Calculated properties

Q: What does PET-OMAD-S (machine-learned potential) give for Sr₆Si₂N (No. 225)?
A: The lowest optical phonon frequency at Γ (imaginary shown as negative) is -50.35 cm-1.